Simulation summary

* clean W(110), surface W atom (bonded to H and 10 W, and to O of the adsorbate; 0.1 Å above the adsorbate-free surface's top heavy atom) beside the adsorbed product of the step H2O → OH* + H* (H2O dissociates at a bond to H), coverage 0.88 per nm²: RPBE ΔSCF on r²SCAN+rVV10 geometries (remark: its lab check passed, but had no case like this; the product may have lower forms) core-level W 4f7/2 binding energy (from the Fermi level, calibrated to one measured line) 31.41 eV, core-level W 4f7/2 binding-energy shift (relative to the substrate's own line) 0.02 eV